First-principles data

PET-OMat-S (machine-learned potential) gives Ni5 Zr1 (space group Cmmm, orthorhombic) (remark: without LO-TO splitting) a top zone-centre optical mode of 254 cm-1.

SCAN+rVV10 predicts that Ba1 Li2 Te2 (space group I4/mmm, tetragonal) has an atomic volume of 28.3 Å3/atom.